First-principles data

Task: estimate the DFT-HSE06 result for Mn6WMo2Si3 (C2/m).
Answer: polycrystalline longitudinal elastic wave velocity vl 7.504 km/s, S-wave velocity of the polycrystalline material 4.345 km/s and Debye temperature from elastic constants 631.7 K

Q: What does GAM give for Rh4Zr4Sb3As (P-43m)?
A: The polycrystalline longitudinal elastic wave velocity vl is 5.029 km/s, the S-wave velocity of the polycrystalline material is 2.730 km/s and the Debye temperature from elastic constants is 330.6 K.

Q: What does DFT-PBEsol give for TaRbCs2S2Se2 (Fmm2)?
A: The polycrystalline longitudinal elastic wave velocity vl is 2.299 km/s, the S-wave velocity of the polycrystalline material is 1.092 km/s and the Debye temperature from elastic constants is 110.5 K.

Task: estimate the PET-OMat-S (machine-learned potential) result for YbGa (Pm-3m).
Answer: polycrystalline longitudinal elastic wave velocity vl 3.200 km/s, S-wave velocity of the polycrystalline material 1.568 km/s and Debye temperature from elastic constants 187.5 K

Task: estimate the DFT-PBEsol result for PbSnNb (Cc).
Answer: polycrystalline longitudinal elastic wave velocity vl 4.028 km/s, S-wave velocity of the polycrystalline material 2.178 km/s and Debye temperature from elastic constants 255.3 K

Task: estimate the DFT-r2SCAN result for Hg3BeTe4 (P-43m).
Answer: polycrystalline longitudinal elastic wave velocity vl 3.044 km/s, S-wave velocity of the polycrystalline material 1.556 km/s and Debye temperature from elastic constants 163.8 K

Task: estimate the DFT-HSE06 result for Sc4AsP2Se (P4/mmm).
Answer: polycrystalline longitudinal elastic wave velocity vl 6.738 km/s, S-wave velocity of the polycrystalline material 4.040 km/s and Debye temperature from elastic constants 495.4 K

Q: What does DFT-r2SCAN give for Co4AlNiPt4 (Cmmm)?
A: The polycrystalline longitudinal elastic wave velocity vl is 4.883 km/s, the S-wave velocity of the polycrystalline material is 2.605 km/s and the Debye temperature from elastic constants is 367.6 K.